{"formula": "NiAuZn2Ge2", "sg": "R3m, rhombohedral", "xc": "GGA-PBEsol", "crystal density [g/cm³]": 8.960, "mean nearest-neighbour distance [angstrom]": 2.419, "unit cell dimension a [angstrom]": 4.046, "unit-cell parameter c [angstrom]": 20.86, "average Ni-site bond length (8 nearest neighbors) [angstrom]": 2.423}
{"formula": "InSc2N3", "sg": "P3m1, trigonal", "xc": "LDA", "crystal density [g/cm³]": 4.813, "mean nearest-neighbour distance [angstrom]": 2.079, "unit cell dimension a [angstrom]": 3.436, "unit-cell parameter c [angstrom]": 8.324, "average Sc-site bond length (4 nearest neighbors) [angstrom]": 2.080}
{"formula": "moissanite-6H (SiC)", "case": "initialized in form 2 of P63mc", "xc": "rev-vdW-DF2", "crystal density [g/cm³]": 3.187, "mean nearest-neighbour distance [angstrom]": 1.892, "unit cell dimension a [angstrom]": 3.090, "unit-cell parameter c [angstrom]": 15.16, "shortest distance between silicon and a neighbouring atom [angstrom]": 1.891, "measured": "density = 3210 kg/m³ (6H, 300 K), a = 3.073, c = 15.118 Å (hexagonal)"}
{"formula": "Al2AsSb", "sg": "P-4m2", "xc": "GGA-PBEsol", "crystal density [g/cm³]": 4.018, "mean nearest-neighbour distance [angstrom]": 2.532, "unit cell dimension a [angstrom]": 4.183, "unit-cell parameter c [angstrom]": 5.922, "average As-site bond length (4 nearest neighbors) [angstrom]": 2.500}
{"formula": "BaFCl", "sg": "F-43m, cubic", "xc": "LDA", "crystal density [g/cm³]": 4.197, "mean nearest-neighbour distance [angstrom]": 2.910, "unit cell dimension a [angstrom]": 6.720, "average Ba-site bond length (8 nearest neighbors) [angstrom]": 2.910, "measured": "BaFCl (tetragonal, P4/nmm): density = 4.51 g/cm³ (291 K)"}
{"formula": "Li3Co2NbO6", "sg": "C2/m, monoclinic", "xc": "GGA-PBEsol", "crystal density [g/cm³]": 4.927, "mean nearest-neighbour distance [angstrom]": 1.982, "unit cell dimension a [angstrom]": 15.05, "b-axis lattice constant [angstrom]": 2.981, "unit-cell parameter c [angstrom]": 5.205, "angle between the a and c axes of the conventional cell [degrees]": 109.0}
{"formula": "rock salt MnS", "xc": "GGA-PBE", "remark": "not the ground state; doubtful", "crystal density [g/cm³]": 4.401, "mean nearest-neighbour distance [angstrom]": 2.541, "average Mn-site bond length (6 nearest neighbors) [angstrom]": 2.541, "measured": "density = 4.05 g/cm³ (alabandite, calculated from X-ray cell)"}
{"formula": "NiAs-type CuSn", "xc": "GGA-PBEsol", "crystal density [g/cm³]": 8.264, "mean nearest-neighbour distance [angstrom]": 2.590, "unit cell dimension a [angstrom]": 4.115, "unit-cell parameter c [angstrom]": 4.994, "average Cu-site bond length (8 nearest neighbors) [angstrom]": 2.637, "measured": "a = 4.198, c = 5.096 Å (NiAs type, 298 K)"}
{"formula": "Ta2HfSi6", "sg": "C222, orthorhombic", "xc": "GGA-PBEsol", "crystal density [g/cm³]": 8.868, "mean nearest-neighbour distance [angstrom]": 2.587, "unit cell dimension a [angstrom]": 4.821, "b-axis lattice constant [angstrom]": 8.298, "unit-cell parameter c [angstrom]": 6.637, "average Hf-site bond length (10 nearest neighbors) [angstrom]": 2.724}
{"formula": "MnCuAs", "sg": "Pmm2", "xc": "GGA-PBEsol", "crystal density [g/cm³]": 7.839, "mean nearest-neighbour distance [angstrom]": 2.442, "unit cell dimension a [angstrom]": 3.625, "b-axis lattice constant [angstrom]": 3.742, "unit-cell parameter c [angstrom]": 6.041, "average Cu-site bond length (first coordination sphere) [angstrom]": 2.600}
{"formula": "Cu2InGaTe4", "sg": "I-4, tetragonal", "xc": "GGA-PBEsol", "remark": "doubtful", "crystal density [g/cm³]": 6.050}
{"formula": "Ca2HfPbO6", "sg": "P4/mmm, tetragonal", "xc": "GGA-PBEsol", "crystal density [g/cm³]": 6.651, "mean nearest-neighbour distance [angstrom]": 2.210, "unit cell dimension a [angstrom]": 4.128, "unit-cell parameter c [angstrom]": 8.231, "average Hf-site bond length (6 nearest neighbors) [angstrom]": 2.045}
{"formula": "InC", "sg": "Fm-3m, cubic", "xc": "r²SCAN", "crystal density [g/cm³]": 7.637, "mean nearest-neighbour distance [angstrom]": 2.398, "unit cell dimension a [angstrom]": 4.796, "average In-site bond length (6 nearest neighbors) [angstrom]": 2.398}
{"formula": "GaAl4As5", "sg": "R3m, rhombohedral", "xc": "GGA-PBEsol", "crystal density [g/cm³]": 4.020, "mean nearest-neighbour distance [angstrom]": 2.455, "unit cell dimension a [angstrom]": 4.011, "unit-cell parameter c [angstrom]": 49.11, "average As-site bond length (4 nearest neighbors) [angstrom]": 2.456}
{"formula": "Ge2ScGaTe5", "sg": "P3m1, trigonal", "xc": "rev-vdW-DF2", "crystal density [g/cm³]": 5.948, "mean nearest-neighbour distance [angstrom]": 2.849, "unit cell dimension a [angstrom]": 4.120, "average Sc-site bond length (6 nearest neighbors) [angstrom]": 2.924}
{"formula": "zinc blende InBi", "case": "biaxial ε∥ = -0.8%, (110) plane", "xc": "GGA-PBE", "crystal density [g/cm³]": 6.736, "mean nearest-neighbour distance [angstrom]": 2.956, "distance from indium to the closest atom in its first coordination shell [angstrom]": 2.956, "longest center-to-vertex distance in the In coordination polyhedron [angstrom]": 2.963, "ε⊥ (normal to the (110) plane) [%]": 0.732}